Computed values

Task: estimate the DFT-PBEsol result for Cd₂SSe (space group Cm, monoclinic).
Answer: atomic volume 26.3 Å3/atom

Task: estimate the PBE+rVV10L result for HfTe₂ (space group P3̄m1, trigonal).
Answer: atomic volume 30.0 Å3/atom

Q: What does DFT-PBEsol give for PtNiGe (space group Pmn2₁, orthorhombic)?
A: The atomic volume is 13.9 Å3/atom.

Q: What does MACE-MPA-0 (machine-learned potential) give for Sn₂Ge₃Si₃ (space group P3m1, trigonal)?
A: The atomic volume is 25.0 Å3/atom.

Task: estimate the PET-OMat-S+D3(BJ) (machine-learned potential) result for InAlO3 (space group P63/mmc) (at 9 GPa).
Answer: atomic volume 10.6 Å3/atom

Q: What does BLYP+D3 give for Cs₂PbZnBr₆ (space group Pmm2, orthorhombic) (at p = 1 GPa)?
A: The atomic volume is 37.1 Å3/atom.

Q: What does DFT-PBE give for PtPdSi₂ (space group Pmn2₁, orthorhombic) (+2% [010] uniaxial strain)?
A: The atomic volume is 15.3 Å3/atom.

Q: What does SevenNet-l3i5 (machine-learned potential) give for Ni₉Sn₂Sb (space group I4/mmm, tetragonal) (-1.5% [100] uniaxial strain)?
A: The atomic volume is 12.9 Å3/atom.